Simulation summary

Q: What does DFT (LDA) give for a 2D sheet of MoSTe (-1.5% biaxial strain in its plane) (remark: doubtful)?
A: The EA is 3.49 eV.

Task: estimate the DFT-r2SCAN result for a 2D sheet of PbPSe$_{3}$ (on the lattice of PbPTe3) (remark: doubtful).
Answer: EA 4.70 eV

Q: What does DFT-HSE06 give for a 2D sheet of Bi$_{2}$Se$_{3}$ (+3% biaxial strain in its plane)?
A: The EA is 5.40 eV.

Q: What does HSE03 give for a 2D sheet of CdPbO$_{2}$ (remark: doubtful)?
A: The EA is 2.28 eV.

Task: estimate the DFT-PBE result for a 2D sheet of ordered W$_{0.5}$Mo$_{0.5}$Se$_{1.5}$Te$_{0.5}$ (+1.5% uniaxial strain in its plane, at right angles to a shortest lattice vector, other dimensions held) (remark: doubtful).
Answer: EA 4.08 eV

Q: What does DFT-HSE06 give for a 2D sheet of WSe$_{2}$ (+1% biaxial strain in its plane)?
A: The EA is 3.47 eV.

Task: estimate the DFT-PBE result for a sheet of CdZnBr4.
Answer: EA 3.86 eV

Task: estimate the DFT-PBE result for a 2D sheet of GeSb$_{2}$Te$_{4}$ (remark: doubtful).
Answer: EA 4.24 eV

Q: What does DFT-PBE give for a sheet of GeS2 (+1.6% biaxial strain in its plane)?
A: The EA is 4.56 eV.

Q: What does DFT-HSE06 give for a 2D sheet of GeBiSbSe$_{4}$ (-1.2% biaxial strain in its plane) (remark: doubtful)?
A: The EA is 5.25 eV.

Q: What does DFT-PBEsol give for a 2D sheet of GeBi$_{2}$Te$_{4}$ (-0.5% biaxial strain in its plane) (remark: doubtful)?
A: The EA is 4.15 eV.

Task: estimate the DFT-r2SCAN result for a 2D sheet of SnAsSe.
Answer: EA 4.02 eV